Calculated properties

Formula, Symmetry, System, Method, Volume [Å³ per atom]
SrMnSb2, P4/nmm, +1.5% biaxial strain in the (001) plane, DFT (PBEsol), 27
cubic Rb₃Te₄V, #217, -, vdW-DF3-opt2, 40
tetragonal AlGaO₂Sr₆, #123, "P4/mmm-ordered, unlike-pair fraction 33%", r2SCAN meta-GGA, 27
orthorhombic Hf₃Pt₆Ti, #38, -, PET-OMat-S (machine-learned potential), 17
monoclinic B₃InNP₃, #6, -, DFT-LDA, 13
monoclinic SrTe₄YZn₂, #10, -, MACE-MPA-0 (machine-learned potential), 30
CBr3F3Ge, C2/m, at 3 GPa, r²SCAN+D3(BJ), 20
monoclinic AgCu₂Sn₄, #12, -, r2SCAN meta-GGA, 21